First-principles data

compound & space group & system & method & remark & result \\
\hline
MgGa & Cmcm & In substituting for Mg, 1 in 12 & r2SCAN meta-GGA & - & density of states within about 0.4 eV of the Fermi level 0.258 states/eV per atom \\
Cd2 Mg2 O7 Zn3 & R3m & neutral antisite Zn on the Mg sublattice (site 2 of 2), supercell of 42 atoms & HSE06 hybrid DFT & - & computed widest gap near the Fermi level 1.751 eV; computed gap between filled and empty levels 1.751 eV \\
Al1 Mn2 Si1(100) surface & I4/mmm & 5.6 Å thick layer & AM05 & - & magnetic moment 1.41 μB/atom \\
ordered Sn$_{0.25}$Si$_{1.25}$Ge$_{0.5}$C & Pm & neutral vacant Si site (site 3 of 5), supercell of 24 atoms & r2SCAN+SOC & - & density of states within about 0.4 eV of the Fermi level 0.123 states/eV per atom \\
CoGe & Pnma & - & vdW-DF-cx & - & density of states within about 0.2 eV of the Fermi level 0.797 states/eV per atom \\
Al1 C2 Nb4 Si1 & P$\bar{6}$m2 & As at the Si position, 1 of 4 replaced & r2SCAN+SOC & - & density of states within about 0.4 eV of the Fermi level 0.342 states/eV per atom \\
Ir1 La1 P1 Rh1 Sn1(100) surface & P4/nmm & 6.2 Å thick layer & GGA-PBEsol & - & surface energy 1.26 J/m2 \\
SrMgPd2 & R-3m & (11-20) surface, 6.8 Å film & r2SCAN meta-GGA & - & surface energy 0.94 J/m2 \\
ordered In$_{0.8}$Ga$_{0.2}$As$_{0.2}$Sb$_{0.8}$ & R3m & neutral interstitial As, 30-atom supercell, elemental reference states & r2SCAN+SOC & doubtful: it includes the strain energy of another functional's geometry & formation energy 2.19 eV \\
ordered Mg$_{0.4}$Zn$_{0.6}$O & Imm2 & - & r2SCAN+D4 & doubtful: it includes the strain energy of another functional's geometry & formation energy -2.20 eV/atom \\
Y2SiS & I41/amd & (110) surface, 9.9 Å film & optB88-vdW & - & density of states within about 0.2 eV of the Fermi level 0.492 states/eV per atom \\
Cl3 Rb1 Sr1 & Pnma & - & HSE06 hybrid DFT & - & computed band gap 6.63 eV \\